First-principles data

r2SCAN run on FrKCl2O8 (R-3m, rhombohedral) finished: K 3p orbital occupancy per atom = 6.0, occupied K 3p band center relative to the valence band maximum = -10.51 eV, Cl 3p orbital occupancy per atom = 1.4, occupied Cl 3p band center relative to the valence band maximum = -6.96 eV, O 2p orbital occupancy per atom = 4.7, occupied O 2p band center relative to the valence band maximum = -2.47 eV
r2SCAN run on W6VTa3 (P21/m, monoclinic) finished: Ta 5d orbital occupancy per atom = 4.0, EF-referenced center of mass of the occupied Ta 5d partial DOS = -2.27 eV, V 3d orbital occupancy per atom = 3.9, EF-referenced center of mass of the occupied V 3d partial DOS = -1.51 eV, W 5d orbital occupancy per atom = 5.0, EF-referenced center of mass of the occupied W 5d partial DOS = -2.29 eV